First-principles data

According to RPBE on r2SCAN geometries, Co migration by the vacancy mechanism in TaN (P-62m) (on Ta's site, paired with a vacancy of Ta, rich limits set by the pure elements or spontaneous vacancies, ignoring other compounds) (remark: the same calculation in r2SCAN missed its lab check; may not be converged with the cell's size; a lower path may be missing; diffusion in real samples may be far faster) has a Q with thermal equilibrium vacancies (Ta-rich limit) of 5.47 eV and a Q with thermal equilibrium vacancies (N-rich limit) of 3.50 eV.
At the r2SCAN on HSE06 geometries level, Ti on Hf's site next to interstitial H in HfO2 (Pca21) (charge -3, spin 1, about C1 symmetry, nucleus: Ti with 7 O at 2.18 to 2.41 Å, part of the defect and with the most spin) (remark: the electron may be partly the host's own) shows an integrated spin magnetization in the atom's Voronoi volume of 1.609 electrons.
At the HSE level, P at the O position in cubic Sc2O3 (atoms exchanged with reservoirs of the pure elements) (remark: an unsure finite-size correction; not checked against measurements) shows a formation energy (charge +7, Fermi level at VBM) of -9.14 eV.
At the r²SCAN level, MoSi2 (P6_222, no. 180) (C40 crystal, shear plane (0001), shear direction [-12-10], cell otherwise free to relax) (remark: treated as a metal, though r2SCAN gives it a small gap) shows a Cauchy shear stress at 24.5% shear strain of 0.46 GPa.
According to transition-state theory on HSE06-D3(BJ)//r2SCAN+rVV10 with a ωB97M-V cluster correction, the etch step (*O)3Si(OH) + HCl(g) → (*O)2SiCl(OH) + *OH (HCl breaking the Si-O back bond) on amorphous SiO2 with 1.4 free OH per nm² (at the Si that starts bonded to O at 1.62, O at 1.63, O at 1.65 and O at 1.66 Å, whose 1.66 Å bond breaks, 1.45 nm² cell) (remark: r2SCAN+rVV10 missed its lab check on barriers; one patch of a glass that a learned potential made; one site of one small amorphous model; the surface is metastable, as it has a lower form) has a log base 10 of the number of barrier crossings per second per open site from the gas at 25 °C and 1 Torr of -7.9, a log base 10 of the number of barrier crossings per second per open site from the gas at 250 °C and 1 Torr of -3.5, a log base 10 of the number of barrier crossings per second per open site from the gas at 600 °C and 1 Torr of -1.1, a log10 of the elementary-step rate constant in s⁻¹ from the adsorbed state at T = 25 °C of -3.4, a log10 of the elementary-step rate constant in s⁻¹ from the adsorbed state at T = 250 °C of 3.3 and a log10 of the elementary-step rate constant in s⁻¹ from the adsorbed state at T = 600 °C of 6.9.
According to LAK on r2SCAN geometries, monoclinic Ga2O3 (β phase, C2/m) with a substitutional Pb density of 6.3×10²⁰/cm³ (1.67% of the Ga lattice sites) (ordered array of neutral impurities, 6 nearest-neighbor O, pure host's r2SCAN lattice, local symmetry C_s, spin-orbit coupling neglected) (remark: not checked against measurements; another form is close in energy, and other methods may prefer it) has a calculated average minority-spin in-gap impurity band energy relative to the VBM of 2.98 eV, a calculated low-energy edge of the spin-minority impurity band (IB) in the forbidden gap, measured from the VB top of 2.76 eV, a calculated upper limit of the minority-spin band of impurity gap states above the valence-band maximum (VBM) of 3.03 eV, a percentage occupancy of the spin-down (minority) impurity band in the gap of 0.0 %, a weight of the minority-spin in-gap impurity states on the Pb site of 36 % and a projection of the spin-down (minority) in-gap impurity band onto the atoms adjacent to Pb of 45 %.
At the DD-PBE0 on HSE06 geometries level, a Mg–Mg defect pair (Mg_Al–Mg_Al) in AlN (charge -1, spin 1/2, about Cs symmetry, nucleus: N with 3 Al at 1.84 to 1.87 Å and 1 Mg at 2.01 Å, 3.23 Å from the atom with the most spin, mean of 2 alike) shows a ¹⁴N isotropic hyperfine coupling constant of 2.12 MHz, a dipolar hyperfine coupling T of ¹⁴N (A∥ = A_iso + 2T) of 2.15 MHz, a ¹⁴N NQCC of -0.46 MHz and an integrated spin magnetization in the atom's Voronoi volume of 0.039 electrons.
At the binary-encounter-Bethe (BEB) theory on Hartree-Fock orbitals with an ωB97M-V threshold level, gaseous CoCl2(thf) (name: dichloro(tetrahydrofuran)cobalt) (remark: not checked against measurements) shows a k_ion (Maxwellian electrons, k_BT = 2 eV) of 3.3e-16 m³/s, a k_ion (Maxwellian electrons, k_BT = 3 eV) of 3.1e-15 m³/s, a k_ion (Maxwellian electrons, k_BT = 5 eV) of 2.2e-14 m³/s and a k_ion (Maxwellian electrons, k_BT = 10 eV) of 1.2e-13 m³/s.
According to PBEsol on HSE06 geometries, a Sc–La defect pair (Sc_Zr–La_Zr) in monoclinic ZrO2 (P2_1/c, no. 14) (charge -1, spin 1/2, about C1 symmetry, nucleus: Zr with 7 O at 2.06 to 2.23 Å, 3.11 Å from the atom with the most spin) (remark: this charge is never the stable one) has a quadrupole interaction constant eQV_zz/h for zirconium-91 of -19.0 MHz and an integrated spin magnetization in the atom's Voronoi volume of -0.004 electrons.
At the HSE06-D3(BJ)//r2SCAN+rVV10 level, the etch step (*Ge)(*GeH)2GeH + I(g) → (*Ge)(*GeH)2Ge• + HI(g) (I• taking H) on (110) surface of germanium with every outermost atom terminated by a single hydrogen atom (simulation box with 1.36 nm² in-plane area) (remark: its k-points omit Γ, so the gap may be too wide) shows a calculated E_gap (thin slab, incl. surface states, before reaction) of 2.47 eV, an energy of the highest occupied state of the initial slab, referenced to vacuum of -5.15 eV, a lowest unoccupied level of the slab relative to the vacuum level before reaction of -2.68 eV, a calculated thin-slab band gap including surface states after the reaction step and removal of any gaseous product of 1.14 eV, a slab HOMO energy vs. vacuum after reaction, with any gas-phase product removed of -5.04 eV and a vacuum-referenced energy of the slab's lowest unoccupied state after reaction and desorption of any volatile product of -3.90 eV.
According to RPBE//r2SCAN+rVV10, the reaction N-Zr(NEtMe)3* + N2H4 → N-Zr(NEtMe)2(NHNH2)* + HNEtMe (co-reactant's ligand exchange; following N-H* + Zr(NEtMe)4 → N-Zr(NEtMe)3* + HNEtMe; the grafted Zr is bonded to one NH and one NH2 of the surface) on β-phase Si3N4(0001) at coverages of 6.0 NH2 nm⁻² and 6.0 NH nm⁻² (simulation box cross-sectional area: 1.50 nm2) (remark: r2SCAN+rVV10 missed its lab check on barriers) has a transition-state energy above the adsorbed reactants of 1.13 eV, an E_TS relative to the separated reactants of 1.02 eV and a transition-state energy relative to the adsorbed products of 0.32 eV.
According to r2SCAN ΔSCF, a random atom in amorphous In-Zn mixed oxide with a molar In-to-Zn ratio of 1:3 (no defects) (remark: not checked against measurements; a learned potential made the glass) has a mean In 3d core-level binding-energy shift over 14 sites (relative to the In mean in the defect-free film) of 0.02 eV, a shift in In 3d core-electron binding energy (ΔCEBE) from the In average of the film without defects, minimum of 14 sites of -0.28 eV, a XPS binding-energy shift of In 3d from the indium average in the defect-free film (highest value among 14 sites) of 0.42 eV, an intersite spread in the chemical shift of the In 3d photoelectron binding energy (1σ, 14 sites) of 0.19 eV, an average In 3d binding energy shift of the 5 In atoms coordinated by 5 O, with respect to the In average in the defect-free film of -0.03 eV and an average In 3d binding energy shift of the 9 In atoms coordinated by 6 O, with respect to the In average in the defect-free film of 0.05 eV.
According to PBE0-D3(BJ) on r2SCAN+rVV10 geometries, the reaction Hf-O + NH3 → Hf-NH2 + H-O of one molecule with one Hf-O bond in amorphous-phase Hf2Si2O5N2 (for one typical 2.03 Å bond joining the target Hf (neighbors: 5 O, 1 N) to the leaving O (neighbors: 1 Si, 2 Hf, angles to this bond 84° and 131°)) (remark: a learned potential made the glass; the attacked bond doesn't fully break) has a calculated Γ-point band gap of the cell at the transition state of 5.23 eV and a calculated zone-center band gap of the reacted supercell of 5.23 eV.
At the r²SCAN level, Zr impurity at the (11-24) symmetric tilt boundary with [1-100] tilt axis in hexagonal close-packed Ru (Ru substitutional site, 1.8 Å off the boundary plane, 1 solute/0.65 nm²) (remark: this method missed its lab check) shows a dopant or impurity segregation energy, bulk Ru substitutional site as zero (negative if trapped) of -1.02 eV.
At the rev-vdW-DF2 level, the band of the Ga-O stretch of OH bonded to Ga (the lower in wavenumber of 2 such; one mode per cell) at the reacting site before the step O-GaMe2* + H2O → O-GaMe(OH)* + CH4 (earlier: GaMe3 binds at O-H and loses Me as CH4) on amorphous InGaZnO4 surface with 6.9 OH groups per nm² (computational cell 1.2 nm² in area) (remark: such values missed their lab check in r2SCAN+rVV10; one small patch, and a learned potential made the glass) shows a harmonic frequency of 593 1/cm.
At the optB88-vdW//rev-vdW-DF2 level, the reaction Ni(dmap)2* → Ni(CH3N(CH3)CH2C(CH3)O)(dmap)* + H* on Al/Ni-terminated NiAl(110) precovered with 7.3 CH3 per nm² (1.64 nm² cell, dmap: 1-dimethylamino-2-propoxide) (remark: the same calculation in rev-vdW-DF2 missed its lab check on clean surfaces' barriers) shows an activation energy (E_a) relative to the adsorbed reactant state of 1.58 eV and a transition-state energy referenced to the vapor-phase reactant of 0.50 eV.